DFT results

Crystal & Symmetry & Theory & Result \\
\hline
ZnCdSeS & R3m & AFQMC on cohesion (with the RPA's size correction) & cohesive energy by AFQMC 2.88 eV per atom; share of the cohesive energy that comes from correlation 39 % \\
Rb3HTe & Pm-3m & r²SCAN+rVV10 & bulk modulus 16 GPa \\
GaMn$_6$ScGe$_5$ & P-6m2 & r2SCAN & volume 14.3 Å³ per atom \\
CuLiPO$_4$ & I-4 & r²SCAN+U & bulk modulus 72 GPa \\